First-principles data

formula  space group  theory  width of the hyperbolic range of photon energy [eV]  chroma C*  lightness L*  redness a*  yellowness b*  least plasma energy over polarisations [eV]
BaNi2P4  Immm  r2SCAN  0.00  2  70  1  2  3.10
Y2GeTe7  Cmm2  r2SCAN+D4  1.19  12  71  12  -4  0.76
Li2MgPb3  P4/mmm, tetragonal  r2SCAN  0.00  19  96  -6  18  7.85
SnSbTe  P4/nmm, tetragonal  r2SCAN  0.18  1  90  1  1  0.82